Task: estimate the DD-PBE0 on HSE06 geometries result for Mg on C's site next to O on C's site in C [Fd-3m] (charge +2, spin 1, about C3v symmetry, nucleus: C with 4 C at 1.53 to 1.55 Å, 2.33 Å from the atom with the most spin, mean of 6 alike).
Answer: A$_{iso}$(¹³C) 10.5 MHz, ¹³C anisotropic hyperfine parameter b (A∥ = a + 2b) 2.56 MHz and Voronoi atomic spin population ρ 0.036 electrons

Task: estimate the DD-PBE0 on HSE06 geometries result for a Ni-on-Si substitution in beta-CSi (3C polytype, charge -1, spin 3/2, about Td symmetry, nucleus: C with 4 Si at 1.88 to 1.90 Å, 4.76 Å from the atom with the most spin, mean of 12 alike).
Answer: A$_{iso}$(¹³C) 3.74 MHz, ¹³C anisotropic hyperfine parameter b (A∥ = a + 2b) 0.77 MHz and Voronoi atomic spin population ρ 0.018 electrons